| Formula | System | Method | Remark | Isotropic C-13 hyperfine coupling of the atom with the most spin at charge state +1 [MHz] |
|---|---|---|---|---|
| interstitial C near the interface of nitrided SiO2 on the polar faces of 4H-SiC | 5.4 Å into the 4H-SiC from interface 2, the C face, (000-1), of 4H-SiC against nitrided SiO2, bonded to 1 C + 2 Si at charge +2, bonded to 4 Si at charge -2 | HSE06 | one site in one model; this method missed its lab check | 31.9 |